Task: estimate the ωB97M-V//ωB97X-D3(BJ) result for the gas-phase dissociative electron attachment e⁻ + Mo(CF3)Cl5 → Mo(CF3)Cl4⁻ + Cl (remark: not checked against measurements; far from the other functionals).
Answer: thermodynamic threshold energy at 0 K -3.18 eV

Q: What does r2SCAN+rVV10+SOC give for Re on Mo's site in free-standing monolayer MoS2 (2H) under 4% biaxial tension (remark: depends on the cell's size; such values missed their lab check)?
A: The (1+/0) thermodynamic transition level above the valence band edge is 0.40 eV, the (1+/0) thermodynamic transition level below the conduction band edge is 0.48 eV and the vacuum-referenced (+1/0) charge transition level is -5.50 eV.

Task: estimate the ωB97M-V/SMD//B3LYP-D4 result for the second transition state in the aqueous cleavage of the Si-H bond of SiH(GeH3)F-H (a cluster model of SiGe) by F⁻ (3 further explicit waters, etchant at 1 mol/L, associative path; at this point: Si-O forms, Si-H breaks and 2 H transfers).
Answer: Wiberg bond order (WBO) of the silicon–hydrogen bond to the leaving group 0.19, charge of the central Si in Knizia's intrinsic atomic orbital scheme 1.27 e and leaving H atom charge (IAO) -0.25 e

Task: estimate the a collision-limit estimate on ωB97M-V//PBE0-D3(BJ) result for the gas-phase reaction GeCl3(dmae) → GeCl3 + dmae (dmae: 2-dimethylaminoethoxo) (remark: not checked against measurements).
Answer: log10 of an upper bound on the high-pressure rate constant in s⁻¹ at 200 °C -19.2, log10 of an upper bound on the high-pressure rate constant in s⁻¹ at 300 °C -12.2 and log10 of an upper bound on the high-pressure rate constant in s⁻¹ at 400 °C -7.2

Task: estimate the PBEsol on r2SCAN+rVV10 geometries result for Bi-doped rutile TiO$_2$ with 2 Bi replacing Ti and 1 O vacancy per 8 formula units (lowest arrangement found, stress-free, space group Cm, the ideal rutile cell's axes a ≤ b) (remark: not checked against measurements).
Answer: avg. Ti Born effective charge (BEC, aa component) 5.06 e, average Born dynamical charge of Ti along b 5.06 e, site-averaged BEC of Ti along c 6.37 e, avg. Bi Born effective charge (BEC, aa component) 4.83 e, average Born dynamical charge of Bi along b 4.83 e and site-averaged BEC of Bi along c 5.05 e

Q: What does ωB97M-V//ωB97X-D3(BJ) give for the reactant complex of the gas-phase reaction Ru(EtCp)(dmpd) + Si(OH)4 → Ru(OSi(OH)3)(EtCp) + Hdmpd (singlet; second reactant: a molecular model of a silanol, in a model with no Si-H; surface modeled: silica; Hdmpd: 2,4-dimethyl-1,3-pentadiene, dmpd: 2,4-dimethylpentadienyl) (remark: not checked against measurements)?
A: The enthalpy relative to the separated reactants at 298 K is -39.2 kJ mol⁻¹.

Task: estimate the LDA result for RP Sr$_4$Ti$_3$O$_{10}$ (stress-free, space group Cmce, the ideal Ruddlesden-Popper cell's axes a ≤ b, single domain at 0 K and fixed strain) (remark: the same calculation in r2SCAN+rVV10 missed its lab check; functionals disagree over twofold along one direction; the soft mode is very sensitive to the pseudopotentials).
Answer: static dielectric constant along a 205, static relative permittivity along the b axis 205 and zero-frequency relative permittivity for E ∥ c 35.5

Q: What does B2GP-PLYP-D3(BJ)//ωB97X-D3(BJ) give for the TaCl$_4$(AsH$_3$) + Cl⁺ + 2e⁻ channel in the electron ionization of gas-phase TaCl$_5$(AsH$_3$) (remark: not checked against measurements)?
A: The thermodynamic threshold energy at 0 K is 16.67 eV.